Formula	Symmetry	Theory	Result
BaCuSb	P6_3/mmc	DFT-r2SCAN	magnetic moment 0.0 μ_B/atom
(001) face of silicon after addition of 1 carbon, 2 silicon and 2 hydrogen atoms (structure no. 690236)	-	PBEsol	energy difference ΔE with respect to the starting configuration -0.82 eV
3C-SiC(111) Si face with a mixed CN/As (2:1) termination at a strain of −0.5%	-	DFT-PBEsol	energy of grafting 0.529 eV per site
Sc6Cu16Al7	Fm-3m	DFT-r2SCAN	enthalpy of formation -0.4 eV/atom